| Formula | Symmetry | System | Functional | Remark | Result |
|---|---|---|---|---|---|
| adlayer of C6H6 on the Si termination of Mo3Si(110) | - | surface cell area 2.03 nm² | rev-vdW-DF2 | - | work function (3.4 per nm²) 3.89 eV; mean Bader charge per adsorbate (3.4 per nm²) -0.20 e |
| an adlayer of CH on Ru(10-15) | - | 1.35 nm² cell | rev-vdW-DF2 | - | work function (8.9 per nm²) 4.36 eV; mean Bader charge per adsorbate (8.9 per nm²) -0.51 e; work function (11.8 per nm²) 4.12 eV; mean Bader charge per adsorbate (11.8 per nm²) -0.49 e; work function (12.6 per nm²) 4.02 eV; mean Bader charge per adsorbate (12.6 per nm²) -0.47 e |
| pseudomorphic Nb/ML-MoS2, where ML denotes a single layer of MoS2 | - | coverage of 1 monolayer | r2SCAN+rVV10 | - | work function 4.43 eV; shortest distance from the first layer to substrate S 2.38 Å; Bader charge per atom of the first layer 0.70 e; magnitude of the top layer's Hirshfeld spin moment per atom 0.00 μB; top layer's d-band centre relative to the Fermi level 0.41 eV |
| an adlayer of atomic B on Mo(111) | - | 1.2 nm² cell | rev-vdW-DF2 | lies above a mixture of thinner and denser layers in rev-vdW-DF2 | work function (3.3 per nm²) 4.57 eV; mean Bader charge per adsorbate (3.3 per nm²) -0.61 e; work function (4.2 per nm²) 4.64 eV; mean Bader charge per adsorbate (4.2 per nm²) -0.59 e; work function (5.8 per nm²) 4.80 eV; mean Bader charge per adsorbate (5.8 per nm²) -0.59 e |
| adlayer of CH on the Si termination of NiSi2(111) | - | surface cell area 1.15 nm² | rev-vdW-DF2 | the surface itself rearranges; lies above a mixture of thinner and denser layers in rev-vdW-DF2 | work function (3.5 per nm²) 4.47 eV; mean Bader charge per adsorbate (3.5 per nm²) -1.50 e |
| one Co atom on substrate-free graphene with a hexagonal six-atom vacancy whose 6 undercoordinated edge atoms are exchanged for O | - | adsorption site, 66-atom periodic sheet | r2SCAN+rVV10 | - | work function (on the atom's side) 4.17 eV |
| NiAl | #221 | freestanding 1.21-nm-thick (110)-oriented thin film, 6 atomic planes, ordered array of 8.6 O adatoms per nm² on the upper surface | RPBE on rescaled r2SCAN geometries | this method missed its lab check on elements' work functions | work function (mean of the top and bottom faces) 5.05 eV |
| TiSi | #62 | freestanding 0.18-nm-thick (010)-oriented thin film, 1 ML thick | PBEsol on rescaled r2SCAN geometries | this method missed its lab check on elements' work functions; partly reconstructed from the ideal cut; counted from a Fermi level inside its gap | work function 4.31 eV |
| an adlayer of CH3O on Si-terminated HfSi(210) (axes b < c < a) | - | 1.07 nm² cell | rev-vdW-DF2 | the surface itself rearranges; at best metastable in rev-vdW-DF2 | work function (10.3 per nm²) 2.75 eV; mean Bader charge per adsorbate (10.3 per nm²) -0.69 e |
| adsorbed C atoms on the Ru/Si-terminated RuSi(110) facet, CsCl prototype | - | surface cell area 0.97 nm² | rev-vdW-DF2 | the surface itself rearranges | work function (5.1 per nm²) 4.93 eV; mean Bader charge per adsorbate (5.1 per nm²) -1.78 e; work function (13.4 per nm²) 4.94 eV; mean Bader charge per adsorbate (13.4 per nm²) -1.67 e |
| lone Hf atom on a substrate-free pristine 1T-TiS2 single layer | - | adsorption site, 48-atom periodic sheet | r2SCAN+rVV10 | - | work function (on the atom's side) 4.88 eV |
| one Zr atom on substrate-free graphene with a hexagonal six-atom vacancy whose 6 undercoordinated edge atoms are exchanged for N | - | adsorption site, 66-atom periodic sheet | r2SCAN+rVV10 | - | work function (on the atom's side) 4.14 eV |
| pseudomorphic Ir/Co(0001) | - | 2 atomic layers thick | r2SCAN+rVV10 | - | work function 5.60 eV; shortest distance from the first layer to substrate Co 2.59 Å; Bader charge per atom of the first layer -0.13 e; magnitude of the top layer's Hirshfeld spin moment per atom 0.12 μB; top layer's d-band centre relative to the Fermi level -2.95 eV |
| adlayer of CH2CHCH2 on the Si termination of CoSi2(111) | - | surface cell area 1.12 nm² | rev-vdW-DF2 | - | work function (0.9 per nm²) 4.49 eV; mean Bader charge per adsorbate (0.9 per nm²) -0.85 e; work function (1.8 per nm²) 4.04 eV; mean Bader charge per adsorbate (1.8 per nm²) -0.90 e; work function (2.7 per nm²) 3.85 eV; mean Bader charge per adsorbate (2.7 per nm²) -1.06 e |
| initially unpassivated aluminum (110) surface with nitrogen adsorbed to an areal density of 4.4 atoms/nm² | - | 0.90 nm² surface cell | r2SCAN+rVV10 | a rebuilt layer, which a real surface needn't reach; this method missed its lab check on level shifts | work function 3.76 eV; change in work function from the unmodified surface -0.42 eV |
| CoAl(110) slab with Al/Co termination and a CN adsorbate layer | - | surface cell area 0.91 nm² | rev-vdW-DF2 | - | work function (4.4 per nm²) 5.67 eV; mean Bader charge per adsorbate (4.4 per nm²) -1.10 e; work function (5.5 per nm²) 5.68 eV; mean Bader charge per adsorbate (5.5 per nm²) -1.29 e; work function (6.6 per nm²) 5.90 eV; mean Bader charge per adsorbate (6.6 per nm²) -1.26 e |
| F-adatom-covered β-Mo2N(001) (Mo/N-terminated) | - | surface cell area 1.08 nm² | rev-vdW-DF2 | lies above a mixture of thinner and denser layers in rev-vdW-DF2 | work function (7.4 per nm²) 6.55 eV; mean Bader charge per adsorbate (7.4 per nm²) -0.61 e |
| an adlayer of acac on Al/Ir-terminated IrAl(110) | - | 1.02 nm² cell, acac: acetylacetonate | rev-vdW-DF2 | the surface itself rearranges | work function (2.9 per nm²) 3.43 eV; mean Bader charge per adsorbate (2.9 per nm²) -1.53 e |
| SiCl* on Co(0001) | - | surface cell area 0.85 nm² | rev-vdW-DF2 | lies above a mixture of thinner and denser layers in rev-vdW-DF2 | work function (3.5 per nm²) 5.16 eV; mean Bader charge per adsorbate (3.5 per nm²) 0.33 e |
| pseudomorphic Ag on Ir(100) | - | 3 monolayers | r2SCAN+rVV10 | - | work function 4.40 eV; shortest distance from the first layer to substrate Ir 2.89 Å; Bader charge per atom of the first layer 0.08 e; magnitude of the top layer's Hirshfeld spin moment per atom 0.00 μB; top layer's d-band centre relative to the Fermi level -4.51 eV |
| initially unpassivated copper (111) surface with bromine adsorbed to an areal density of 13.7 atoms/nm² | - | 0.66 nm² surface cell | RPBE//r2SCAN+rVV10 | a rebuilt layer, which a real surface needn't reach; r2SCAN+rVV10 missed its lab check on level shifts | work function 5.86 eV; change in work function from the unmodified surface 1.20 eV |
| pseudomorphic W on Ta(100) | - | 1 monolayer | r2SCAN+rVV10 | - | work function 4.11 eV; shortest distance from the first layer to substrate Ta 2.65 Å; Bader charge per atom of the first layer -0.61 e; magnitude of the top layer's Hirshfeld spin moment per atom 0.00 μB; top layer's d-band centre relative to the Fermi level 0.25 eV |
| pseudomorphic Pt/Ag(100) | - | coverage of 1 monolayer | r2SCAN+rVV10 | - | work function 5.83 eV; shortest distance from the first layer to substrate Ag 2.80 Å; Bader charge per atom of the first layer -0.21 e; magnitude of the top layer's Hirshfeld spin moment per atom 0.00 μB; top layer's d-band centre relative to the Fermi level -1.51 eV |
| NiSi | #62 | freestanding 0.17-nm-thick (010)-oriented thin film, 1 ML thick | PBEsol on rescaled r2SCAN geometries | this method missed its lab check on elements' work functions; as cut, the layer is separate chains rather than a bonded sheet; partly reconstructed from the ideal cut | work function 4.89 eV |
| Al3Sc | Pm-3m | free-standing 0.93 nm diameter [111] nanowire, 28 atoms per repeat, as Al21Sc7 | PBEsol on rescaled r2SCAN geometries | this method missed its lab check on elements' work functions; run without spin, though it may be magnetic | work function 3.79 eV |
| atomic Si adsorbed on Si/Ti-terminated Ti5Si3(0001) | - | surface cell area 1.44 nm² | rev-vdW-DF2 | lies above a mixture of thinner and denser layers in rev-vdW-DF2; the program warned about an electronic state | work function (8.3 per nm²) 5.01 eV; mean Bader charge per adsorbate (8.3 per nm²) -0.25 e; work function (10.4 per nm²) 4.86 eV; mean Bader charge per adsorbate (10.4 per nm²) -0.21 e; work function (12.5 per nm²) 4.68 eV; mean Bader charge per adsorbate (12.5 per nm²) -0.19 e |
| adsorbed CN on the Al-terminated (001) surface of θ-CuAl2 | - | surface cell area 1.46 nm² | rev-vdW-DF2 | the surface itself rearranges; at best metastable in rev-vdW-DF2; may be far too high, as forms that rebuild the surface were set aside | work function (10.9 per nm²) 6.77 eV; work function (12.3 per nm²) 7.41 eV |
| an adlayer of atomic Ir on Si-terminated IrSi(011) (axes b < a < c) | - | 1.57 nm² cell | rev-vdW-DF2 | the surface itself rearranges; lies above a mixture of thinner and denser layers in rev-vdW-DF2 | work function (2.5 per nm²) 4.95 eV; mean Bader charge per adsorbate (2.5 per nm²) -0.73 e; work function (5.1 per nm²) 5.13 eV; mean Bader charge per adsorbate (5.1 per nm²) -0.54 e; work function (7.6 per nm²) 5.32 eV; mean Bader charge per adsorbate (7.6 per nm²) -0.43 e |
| single Mo atom on free-standing graphene with a mono-H-terminated divacancy (4 rim atoms, one H each) | - | adsorption site, 74-atom periodic sheet | r2SCAN+rVV10 | - | work function (on the atom's side) 4.05 eV |
| (110)-oriented nickel with a clean surface | - | 0.68 nm² surface cell | RPBE//r2SCAN+rVV10 | its electronic state is in doubt | work function 4.31 eV |
| RhAl | #221 | freestanding 0.77-nm-thick (111)-oriented thin film, 9-layer slab, Al-terminated on both sides | PBEsol on rescaled r2SCAN geometries | this method missed its lab check on elements' work functions | work function 4.58 eV |
| adlayer of Cp on Al-terminated γ-TiAl(110) | - | surface cell area 1.37 nm² | rev-vdW-DF2 | - | work function (0.7 per nm²) 4.24 eV; mean Bader charge per adsorbate (0.7 per nm²) -0.75 e; work function (1.5 per nm²) 4.24 eV; mean Bader charge per adsorbate (1.5 per nm²) -0.75 e; work function (2.2 per nm²) 4.33 eV; mean Bader charge per adsorbate (2.2 per nm²) -0.75 e |